Calculated properties

| formula | space group | theory | unscreened plasma energy of free electrons [eV] | least unscreened plasma energy over polarisations [eV] | lowest plasmon [eV] | plasmonic quality −ε1/ε2 at 633 nm | sunlight absorbed by an opaque piece [%] | daylight through a 10 nm film [%] |
|---|---|---|---|---|---|---|---|---|
| Zr$_5$W | Cm, #8 | DFT (r2SCAN) | 3.68 | 3.09 | 17.09 | 0.15 | 38 | 24 |